gaseous CH3SO3 by ωB97M-V//ωB97X-D3(BJ) (remark: not checked against measurements) -> IE_ad (rearranged cation structure) 8.56 eV
gaseous LaBr, name: lanthanum monobromide by r2SCAN-D4//ωB97X-D3(BJ) (remark: not checked against measurements; a ground state's spin is unsure) -> adiabatic ionization potential 5.71 eV, electron affinity (vertical) 0.86 eV, adiabatic electron affinity 0.94 eV
gaseous Ni(CO)3, name: tricarbonylnickel by PBE0-D3(BJ)//ωB97X-D3(BJ) (remark: the double hybrid and the other functionals disagree) -> adiabatic ionization potential 7.85 eV
gaseous TaCl4(NHtBu), name: (tert-butylamido)tetrachlorotantalum by ωB97M-V//ωB97X-D3(BJ) (remark: not checked against measurements; the ion is at best metastable) -> adiabatic ionization potential 8.68 eV
gaseous SbS2, name: antimony disulfide by ωB97M-V//ωB97X-D3(BJ) (remark: not checked against measurements) -> IE_ad (rearranged cation structure) 7.27 eV, electron affinity (vertical) 3.25 eV, adiabatic electron affinity 3.49 eV, E(neutral) − E(anion) at the anion's equilibrium geometry 3.55 eV
gaseous Si(SiH3)3, name: tris(silyl)silicon by r2SCAN-D4//ωB97X-D3(BJ) -> adiabatic ionization potential 7.40 eV
gaseous ZnEt(NH3), name: ammine(ethyl)zinc by ωB97M-V//ωB97X-D3(BJ) (remark: not checked against measurements) -> adiabatic ionization potential 4.91 eV
gaseous MnH2, name: manganese dihydride by ωB97M-V//ωB97X-D3(BJ) (remark: not checked against measurements; unsure, as CCSD(T) disagrees) -> IE_ad (rearranged cation structure) 8.24 eV
gaseous Zn(NSi2H6), name: (disilylamido)zinc by ωB97M-V//ωB97X-D3(BJ) (remark: not checked against measurements) -> adiabatic ionization potential 8.15 eV
gaseous CoMe(CO)2, name: dicarbonyl(methyl)cobalt by CCSD(T)//ωB97X-D3(BJ) (remark: not checked against measurements; a ground state's spin is unsure; spin-contaminated) -> adiabatic ionization potential 7.51 eV
gaseous GaMeCl2, name: dichloro(methyl)gallium by PBE0-D3(BJ)//ωB97X-D3(BJ) (remark: not checked against measurements) -> adiabatic ionization potential 10.18 eV, adiabatic electron affinity 1.15 eV, E(neutral) − E(anion) at the anion's equilibrium geometry 2.34 eV
gaseous C2HCl3, name: trichloroethylene by r2SCAN-D4//ωB97X-D3(BJ) -> adiabatic ionization potential 8.99 eV